Computed values

| Compound | System | Method | Remark | Result |
|---|---|---|---|---|
| Rh2 cluster on a (101)-oriented α-cristobalite SiO₂ substrate with NH₂ at an areal density of 4.9 nm⁻² | lowest form found, unreacted with the surface | HSE06+D3(BJ)//r2SCAN+rVV10 | the same calculation in r2SCAN+rVV10 missed its lab check; may include a change of the surface itself; an atom lies within the surface; the surface is metastable, as it has a lower form | energy gain per atom on clustering of isolated adatoms (positive if clustering is favorable) 0.40 eV; ΔE for detaching one adatom to infinite separation on the surface 0.81 eV; Eb/n relative to isolated gas-phase atoms (positive = bound) 2.41 eV |
| P-doped silica glass (PSG, atomic P/Si = 1/8, Si₃₂P₄O₇₄ supercell) | reaction Si-O + CH3OH → Si-OCH3 + H-O of one molecule with one Si-O bond, at one 1.63 Å bond picked for a low transition state and for a low product, with the attacked Si bonded to 4 O, and the leaving O to 2 Si at an angle of 126° to the bond | transition-state theory on r2SCAN+rVV10 | not checked against measurements; the glass is a bond-switching model; no tunnelling or back reaction | log10 of the attempt frequency in s⁻¹ at 25 °C, including the zero-point energy factor 13.1; log₁₀ k (k in s⁻¹, from the reactant complex, 400 °C) 6.9; reaction rate per bond at 400 °C in equilibrium with a gas reservoir at 1 bar (log10 of the value in s⁻¹) 2.3; log10 of the attempt frequency in s⁻¹ at 400 °C, including the zero-point energy factor 12.2; log₁₀ k (k in s⁻¹, from the reactant complex, 900 °C) 8.9; reaction rate per bond at 900 °C in equilibrium with a gas reservoir at 1 bar (log10 of the value in s⁻¹) 3.2 |